With r2SCAN meta-GGA, we obtain for YPd5Se (space group P4/mmm) (-1.5% uniaxial strain along [001]) a reflectivity at 589 nm of 50.84 %, a refractive index at 589 nm of 2.784, an Im(ñ) at 589 nm of 2.887, a refractive index at 193 nm of 1.266 and an Im(ñ) at 193 nm of 1.727.
Calculations on VNi2Al (space group P4/mmm) with vdW-DF-cx yield a theoretical energy band gap of 0.00 eV. Measurements on VNi2Al (Heusler, Fm-3m) find a band gap of 0 eV (a metal, no gap).